Simulation summary

The complex formed by the H interstitial and S on a lattice site (H_{i}–S_{Ge}) in Ge (in its lowest form at each charge) was studied in DD-r2SCAN, where its lowest principal value of the elastic dipole (positive if it expands the crystal) (charge +1, Fermi level at the valence band top) equals 0.7 eV, its middle principal value of the elastic dipole (positive if it expands the crystal) (charge +1, Fermi level at the valence band top) equals 0.7 eV and its highest principal value of the elastic dipole (positive if it expands the crystal) (charge +1, Fermi level at the valence band top) equals 13.6 eV.
Sc on Hf's site next to interstitial H in monoclinic HfO2 (space group P21/c) (charge 0) was studied in r2SCAN, where its Bader charge of O (one atom 1.3 Å from the defect's centre) equals -1.36 e, its Bader charge of O (one atom 1.6 Å from the defect's centre) equals -1.31 e, its Bader charge of O (one atom 2.2 Å from the defect's centre) equals -1.29 e, its Bader charge of O (one atom 2.5 Å from the defect's centre) equals -1.35 e, its Bader charge of O (one atom 2.8 Å from the defect's centre) equals -1.35 e and its Bader charge of Hf (one atom 2.9 Å from the defect's centre) equals 2.65 e.
Within BEEF-vdW on rev-vdW-DF2 geometries, an ordered monolayer of C6H6O (R-OH → RO* + ½ H2, R = phenyl) on bare Ru(0001) surface (4.54 molecules per nm², 2 per cell) (remark: this kind of calculation missed its lab check; such changes were mostly too negative) is found to have a change in work function on coating of -1.14 eV.
Within ωB97M-V//r2SCAN+rVV10, Si0.5Ge0.5(100) with OH on each dimer's Si and H on its Ge, on alternate sides of the row, with adsorbed NF3 (coverage 0.82 per nm², reacted: split into NF2 (on Ge) and F (on Si), 1 F-N bond opened) (remark: not checked against measurements; one random arrangement of the alloy; other products may be lower) is found to have a reactive adsorption energy from the gas (negative if exothermic) of -3.64 eV.
ClF3 adsorbed on fluorinated bixbyite In2O3(111), with 3.4 bridging F per nm² (coverage 0.56 per nm², intact) was studied in r2SCAN+rVV10 (remark: partly dissociated, with a bond stretched by over 18%; at best metastable, as a reacted form is lower in r2SCAN+rVV10), where its shortest bond from adsorbate F to surface In equals 2.10 Å, its shortest bond from adsorbate Cl to surface O equals 1.99 Å and its largest change in Cl-F bond length on adsorption equals 0.381 Å.
a Ge DB backed by three Ge atoms near the Ge(001)/GeO2 interface (1.5 Å into the Ge from interface 2, total charge 0, reaction: Ge-H + HF → Ge-F + H2) was studied in RPBE (remark: one path at one site in one model; the reactants have a lower arrangement; not checked against measurements), where its energy of the initial state relative to the neutral passivated site alone and HF in the gas equals 0.48 eV.
Within RPBE at r2SCAN's lattice, Si on In's site in CuAu-I ordered InGaAs2 (space group P-4m2) (In and Ga in alternate (001) planes (the real alloy is mostly random), charge +1, D2d symmetry, local vibrational mode: the highest of 2) is found to have a harmonic wavenumber (64-site cell, one k-point) of 366 cm-1.
the first transition state in the aqueous cleavage of the Ge-F bond of Ge(OH)3-F by F⁻ (3 further explicit waters, etchant at 1 mol/L, associative path; at this point: Ge-F forms) was studied in ωB97M-V/SMD//B3LYP-D4, where its Ge-F Wiberg bond order (bond to the leaving group) equals 0.58, its intrinsic atomic orbital charge on the central Ge equals 1.81 e, its intrinsic atomic orbital charge on the leaving F equals -0.60 e and its Ge-F Wiberg bond order (forming bond) equals 0.10.
Within HSE06-D3(BJ)//r2SCAN+rVV10, the reaction Hf(NMe2)4* → Hf vacancy + Hf(NMe2)4(g) at a top Hf atom (originally bonded to 6 F; already out on the surface, 6.3 Å from its lattice site) on F-terminated m-HfO2(-111) (18.3 F nm⁻²) (in a rebuilt form of the surface, 1.31 nm² cell) (remark: not checked against measurements; includes a rearrangement of the surface; the surface has many rebuilt forms, and lower ones may exist; the surface is metastable, as it has a lower form) is found to have a desorption energy of the etch product of 3.22 eV.
A Ga atom (bonded to 4 O; 3.98 Å from the defect) at interstitial H (charge +1; as a hydroxyl; nearest metals Zn at 2.3 Å, Ga at 2.4 Å, Zn at 2.8 Å, Ga at 3.0 Å and Ga at 3.1 Å) in non-crystalline Ga-Zn oxide of metal composition Ga:Zn = 2:1 was studied in HSE06 on r2SCAN geometries (remark: such values missed their lab check; a learned potential made the glass), where its quadrupole coupling C_Q of ⁷¹Ga equals 15.5 MHz.
Within DD-r2SCAN, the complex formed by the H interstitial and Si-site Al (H_{i}–Al_{Si}) in ZrSiO4 (space group I4_1/amd, no. 141) (in its lowest form at each charge) (remark: the pair may not be bound; not checked against measurements) is found to have a transition level above valence band (0/-2) of 5.98 eV, a pressure coefficient of the transition level's height above the valence band (0/-2) of 10 meV/GPa and a pressure coefficient of the transition level's depth below the conduction band (0/-2) of 17 meV/GPa.
Within r2SCAN-D4//ωB97X-D3(BJ), the gas-phase abstraction SiH2I2 + NH2 → SiHI2 + NH3 is found to have a reaction enthalpy at 298 K of -85.6 kJ/mol.
SiCl4 on Si-terminated tetragonal MoSi2(112) with 16.9 preadsorbed Si atoms/nm² (1.24 nm² cell) was studied in rev-vdW-DF2 (remark: this method missed its lab check on clean surfaces; the surface itself rearranges; the layer rearranges into a lower form than its reference; the layer has a lower arrangement that the search missed), where its adsorption energy (negative if bound) equals -0.46 eV and its change in adsorption energy from the clean surface (positive if weaker) equals -0.05 eV.
Within r2SCAN+rVV10, a 5-atom In cluster on monolayer MoSe2 (unreacted with the surface) (remark: this method missed its lab check; a larger cell may hold a lower, longer shape; the program warned about an electronic state) is found to have an energy of the heaped or upright form less the flat-lying form of 0.12 eV.
Within optB88-vdW//rev-vdW-DF2, the reaction Ni(acac)2* → Ni(CH3C(O)CC(CH3)O)(acac)* + H* on Al/Ni-terminated NiAl(110) precovered with 1.8 CH3CH(CH2)CH3 per nm² (1.64 nm² cell, acac: acetylacetonate) (remark: the same calculation in rev-vdW-DF2 missed its lab check on clean surfaces' barriers; any barrier to entering the layer is left out) is found to have an energy of the transition state relative to the gas-phase reactant of -0.31 eV.
Al-site W (W_{Al}) in aluminum nitride (AlN) (charge +2, spin 1/2, about Cs symmetry, nucleus: Al with 4 N at 1.85 to 1.94 Å, 3.21 Å from the atom with the most spin, mean of 2 alike) was studied in DD-PBE0 on HSE06 geometries (remark: the isotropic part lacks core polarization), where its isotropic ²⁷Al hyperfine coupling a equals 23.5 MHz and its axial ²⁷Al hyperfine coupling b (A∥ = a + 2b) equals 2.20 MHz.